{"compound": "amorphous In2O3", "system": "In atom (bonded to 5 O; to 6 O without the defect; 2.36 Å from the defect) at an O vacancy holding one H (charge +1; as H on metal; the missing O was bonded to 4 In; nearest metals In at 2.1 Å, In at 2.1 Å, In at 2.4 Å, In at 2.5 Å and In at 3.5 Å)", "method": "r²SCAN", "remark": "not checked against measurements; a learned potential made the glass; without the cell's charged background, about 0.2 eV higher per unit of positive charge; with the core hole its sign may differ", "initial-state In 1s core-level shift (CLS) from the mean In binding energy in the defect-free film [eV]": -0.30, "initial-state In 1s core-level shift (CLS) from the same atom's binding energy in the pristine structure [eV]": 0.41}
{"compound": "amorphous phase of InGaZnO4 (3 K/ps quench)", "system": "In atom (bonded to 5 O; 3.70 Å from the defect) at an O vacancy holding one H (charge +1; as H on metal; the missing O was bonded to 2 In and 2 Zn; nearest metals Zn at 1.9 Å, In at 2.0 Å, Zn at 2.3 Å, In at 2.4 Å and Ga at 3.4 Å)", "method": "r²SCAN", "remark": "not checked against measurements; a learned potential made the glass; without the cell's charged background, about 0.2 eV higher per unit of positive charge; with the core hole its sign may differ", "initial-state In 1s core-level shift (CLS) from the mean In binding energy in the defect-free film [eV]": -0.12, "initial-state In 1s core-level shift (CLS) from the same atom's binding energy in the pristine structure [eV]": 0.09}